| compound | symmetry | case | method | remark | result |
|---|---|---|---|---|---|
| ordered K0.5Na0.5MgP | P4mm | neutral magnesium-site vacancy (VMg), calculated in a cell of 24 atoms | r2SCAN meta-GGA | doubtful: the moment doesn't fit the electron count, so bands are partly filled on this k-mesh | net magnetic moment of the simulation cell (spin only) 1.128 μ_B; highest spin moment of any atom 0.233 μ_B |
| (0 0 1)-oriented ZrNi4P2 surface | P42/mnm | film 5.3 angstroms in thickness | r²SCAN+rVV10 | - | work function Φ 4.5 eV |
| Ti2In5 | P4/mbm | niobium substitutional on titanium (NbTi), 1 of 8 replaced | HSE06 hybrid DFT | - | ΔE_sub 0.1 eV |
| half-Heusler ZrNiGe | F-43m | - | DFT (PBEsol) | - | volume 16 Å³/atom |
| ZrPdAg | P63/mmc | neutral zirconium-on-palladium antisite (ZrPd), calculated in a cell of 36 atoms | r2SCAN meta-GGA | doubtful: the cell's symmetry or starting geometry may have kept it from a lower structure | average nearest-neighbor outward relaxation at the defect site 0.057 Å; max. displacement of host atoms 0.205 Å |
| W3AgRh8 | P1 | distant dopant pair | r²SCAN+SOC | doubtful: the average over energy may be far from the value at the Fermi level itself, and can even change the other way | electronic density of states near the Fermi level (within about 0.4 eV) 0.671 states/eV per atom |
| MgCoSn | P4/nmm | - | vdW-DF-cx+SOC | - | electronic density of states near the Fermi level (within about 0.4 eV) 0.679 states/eV per atom; highest spin moment of any atom 0.112 μ_B; largest absolute orbital contribution to an atom's magnetic moment 0.004 μ_B |
| (11-20)-oriented Ba4Rh2AuZn surface | P-6m2 | film 4.5 angstroms in thickness | r2SCAN meta-GGA | - | surface formation energy 0.5 J/m^2 |
| ordered Hf0.5Ti0.5VO4 | Pm | - | DFT-LDA | doubtful: it includes the strain energy of another functional's geometry | ΔH_mix relative to TiVO4 (Pmc21) and HfVO4 (Pmc21) -1.121 meV per atom |
| (11-20)-oriented Lu2O2Se surface | P-3m1 | film 5.6 angstroms in thickness | HSE12 | - | CBM depth below vacuum 2.1 eV |
| Zn7S5Te2 | Cm | neutral Zn vacancy (site 3 of 7), 28-atom cell | r²SCAN+D4 | doubtful: the moment doesn't fit the electron count, so bands are partly filled on this k-mesh | net magnetic moment of the simulation cell (spin only) 1.221 μ_B; highest spin moment of any atom 0.304 μ_B |
| (1 1 0)-oriented NH4At surface | P-43m | film 9.2 angstroms in thickness | HSE06 hybrid DFT | - | CBM depth below vacuum 2.2 eV |
| (0 0 1)-oriented CaSn2Te3 surface | Immm | film 13.4 angstroms in thickness | PET-OMat-S (machine-learned potential) | - | surface formation energy 0.3 J/m^2 |
| NdCo2B2 | I4/mmm | - | TM | doubtful: it includes the strain energy of another functional's geometry | formation enthalpy -0.4 eV/atom |
| (1 0 0)-oriented TiNbSb surface | P4/nmm | film 8.8 angstroms in thickness | r²SCAN+SOC | - | work function Φ 3.8 eV |
| ordered LaRh2Ge1.5Si0.5 | P-4m2 | neutral germanium-on-silicon antisite (GeSi), 40-atom cell, chemical potentials of the pure elements | DFT (PBEsol) | - | defect formation energy 0.3 eV |
| (0 1 0)-oriented NiCuAl surface | Cmcm | film 11.7 angstroms in thickness | HSE06 hybrid DFT | doubtful | electronic density of states near the Fermi level (within about 0.2 eV) 0.367 states/eV per atom |
| Ag2PdF4 | - | (010) surface slab, thickness ≈ 9 Å, indices referred to the ordered cell, Cl substituted for the outermost F | r2SCAN meta-GGA | - | ionisation energy 6.1 eV |
| (11-20)-oriented Li2ZrF6 surface | P-31m | film 10.0 angstroms in thickness | r2SCAN meta-GGA | - | CBM depth below vacuum 2.2 eV |
| Nb24Te7Br | Cmmm | distant dopant pair | r2SCAN meta-GGA | - | electronic density of states near the Fermi level (within about 0.4 eV) 0.539 states/eV per atom |
| SrPd2InSn | - | (100) surface slab, approximately 9 Å thick, indexed in the unit cell of the ordered structure | r2SCAN meta-GGA | - | electronic density of states near the Fermi level (within about 0.2 eV) 0.560 states/eV per atom |
| TiCoSn | P63/mmc | neutral titanium-on-cobalt antisite (TiCo), calculated in a cell of 36 atoms | HSE06 hybrid DFT | - | electronic density of states near the Fermi level (within about 0.4 eV) 0.546 states/eV per atom |
| (1 0 0)-oriented SbTeSe surface | C2/m | film 6.3 angstroms in thickness | r2SCAN meta-GGA | - | work function Φ 5.4 eV |
| InAl2PAs2 | P3m1 | tin substitutional on aluminum (SnAl) (site 4 of 4), 1 of 16 replaced | DFT-LDA | doubtful | net magnetic moment of the simulation cell (spin only) 0.462 μ_B; highest spin moment of any atom 0.096 μ_B |
| (11-20)-oriented AuIn2SnBi surface | P3m1 | film 6.8 angstroms in thickness | DFT-LDA | doubtful: it includes the strain energy of another functional's geometry | surface formation energy 0.6 J/m^2 |
| TaTi3C4 | Cmmm | neutral C interstitial, 32-atom cell | r²SCAN+D3(BJ)-ATM+SOC | - | electronic density of states near the Fermi level (within about 0.4 eV) 0.234 states/eV per atom |
| Cr2TiHf2N5 | R-3m | neutral Hf-on-Ti antisite, 40-atom cell | r2SCAN meta-GGA | - | average nearest-neighbor outward relaxation at the defect site 0.029 Å; max. displacement of host atoms 0.047 Å |
| Mn2Pd4SnSb | R-3m | - | DFT-LDA | - | electronic density of states near the Fermi level (within about 0.4 eV) 0.496 states/eV per atom; spin polarization near the Fermi level -14.72 %; highest spin moment of any atom 4.064 μ_B |
| (0 1 0)-oriented BaSrCrO4 surface | P21/m | film 8.7 angstroms in thickness | HSE06 hybrid DFT | - | highest spin moment of any atom 1.614 μ_B |
| (1 0 0)-oriented Ni5Ga2Si surface | I4/mmm | film 3.6 angstroms in thickness | HSE06 hybrid DFT | doubtful | electronic density of states near the Fermi level (within about 0.2 eV) 0.405 states/eV per atom |
| La2SeF2Cl2 | R-3m | sheet, 1 layer | HSE06+D3 | - | calculated direct band gap 3.782 eV; direction-averaged hole mass m_h (harmonic mean) 0.588 m_0 |
| (10-10)-oriented ScGaO3 surface | P63/mmc | film 5.7 angstroms in thickness | DFT (PBEsol) | - | surface formation energy 0.9 J/m^2 |